Simulation summary

Calculations on an O atom (bonded to 1 In, 1 Ga and 2 Zn; 3.14 Å from the defect) at an O vacancy holding two H (charge 0; as two H on metals; the missing O was bonded to 2 In and 1 Ga; nearest metals Ga at 1.9 Å, In at 2.3 Å, In at 2.3 Å, In at 3.5 Å and Zn at 4.0 Å) in low-density a-InGaZnO4 (ρ = 4.75 g/cm³) with r2SCAN meta-GGA (remark: such values missed their lab check; a learned potential made the glass) yield a ¹⁷O quadrupolar coupling constant C_Q of -3.42 MHz and an EFG asymmetry parameter η of 0.75. Calculations on an O atom (bonded to 1 In and 2 Ga; 3.44 Å from the defect) at interstitial H (charge -1; as a hydroxyl; nearest metals Zn at 2.5 Å, In at 2.7 Å, In at 2.7 Å, In at 2.9 Å and Ga at 3.1 Å) in amorphous In-Ga-Zn oxide (In:Ga:Zn = 4:2:3) with r2SCAN meta-GGA (remark: such values missed their lab check; a learned potential made the glass; it may ionize in a larger cell; metals trap two of the electrons, and in HSE06 such forms are almost never as stable as charge +1) yield a ¹⁷O quadrupolar coupling constant C_Q of 5.04 MHz and an EFG asymmetry parameter η of 0.52. With r2SCAN meta-GGA, we obtain for an O atom (bonded to 2 Ga and 1 Zn; 3.02 Å from the defect) at an O vacancy holding one H (charge -1; as H on metal; the missing O was bonded to 2 In and 2 Zn; nearest metals Zn at 1.5 Å, Zn at 2.1 Å, In at 2.5 Å, In at 2.5 Å and In at 2.9 Å) in amorphous mixed oxide of indium, gallium and zinc in the atomic proportions 2:1:1 (remark: such values missed their lab check; a learned potential made the glass; it may ionize in a larger cell; metals trap two of the electrons, and in HSE06 such forms are almost never as stable as charge +1; includes a lasting rearrangement of the glass) a ¹⁷O quadrupolar coupling constant C_Q of 2.76 MHz and an EFG asymmetry parameter η of 0.83. With r2SCAN meta-GGA, we obtain for an O atom (bonded to 3 In and 1 Ga; 2.84 Å from the defect) at interstitial H (charge +1; as a hydroxyl; nearest metals In at 2.6 Å, In at 2.6 Å, Ga at 2.7 Å, In at 3.1 Å and Zn at 3.2 Å) in amorphous In-Ga-Zn oxide (In:Ga:Zn = 10:1:1) (remark: such values missed their lab check; a learned potential made the glass) a ¹⁷O quadrupolar coupling constant C_Q of -2.16 MHz and an EFG asymmetry parameter η of 0.59.